Calculated properties

## hexagonal PtPd5 (11-20) surface [P-6m2, #187], t_film = 8.2 Å
HSE12s results
remark: doubtful: it includes the strain energy of another functional's geometry
γ_surf: 1.57 J/m2

## Nb2CN [P63/mmc], (11-20) surface, 4.7 Å film
r2SCAN results
γ_surf: 2.65 J/m2

## RbAuSeS2 [C2/c], (100) surface, 12.1 Å film
LDA results
remark: doubtful: it includes the strain energy of another functional's geometry
γ_surf: 0.33 J/m2

## pyrite-type SnN2 (001) surface, t_film = 12.7 Å
HSE12s results
remark: doubtful: it includes the strain energy of another functional's geometry
γ_surf: 1.73 J/m2

## orthorhombic Zr3TiVN5 (010) surface [Imm2, #44], t_film = 6.7 Å
PBEsol results
remark: not the ground state
γ_surf: 1.47 J/m2

## tetragonal ordered CoGa0.8Al0.2 (110) surface [P4/mmm, #123], t_film = 8.0 Å
LDA results
remark: doubtful: it includes the strain energy of another functional's geometry
γ_surf: 2.13 J/m2

## hexagonal ScMoC2 (11-20) surface [P6_3/mmc, #194], t_film = 7.8 Å
HSE06 results
remark: doubtful: it includes the strain energy of another functional's geometry
γ_surf: 2.69 J/m2

## monoclinic Ni3Sb2As2 (010) surface [P2_1/c, #14], t_film = 15.9 Å
r2SCAN results
γ_surf: 0.81 J/m2

## monoclinic AgCu9 (010) surface [C2/m, #12], t_film = 7.2 Å
HSE06 results
remark: doubtful: it includes the strain energy of another functional's geometry
γ_surf: 1.30 J/m2

## hexagonal HNiOCl (11-20) surface [P6_3mc, #186], t_film = 8.3 Å
r2SCAN+rVV10 results
γ_surf: 0.66 J/m2

## trigonal WAlN2 (11-20) surface [P3m1, #156], t_film = 7.5 Å
MS-PBEl results
remark: doubtful: it includes the strain energy of another functional's geometry
γ_surf: 1.59 J/m2

## tetragonal Fe3PtNi2 (110) surface [P4/mmm, #123], t_film = 3.6 Å
HSEsol results
remark: doubtful: it includes the strain energy of another functional's geometry
γ_surf: 2.28 J/m2

## tetragonal ordered Ta0.5Nb0.5Mo (110) surface [P4/mmm, #123], t_film = 9.0 Å
rMS-RPBEl results
remark: doubtful: it includes the strain energy of another functional's geometry
γ_surf: 2.75 J/m2

## rhombohedral lithium niobite (LiNbO2) [R3m, #160], (11-20) face, t_film = 7.2 Å
r2SCAN+D3(BJ) results
γ_surf: 2.81 J/m2

## Ba2IrO6 [Fm-3m], (110) surface, 11.4 Å film
LDA results
remark: doubtful: it includes the strain energy of another functional's geometry
γ_surf: 0.49 J/m2

## IrAsTe [P213], (001) surface, 12.3 Å film
PBEsol results
γ_surf: 1.26 J/m2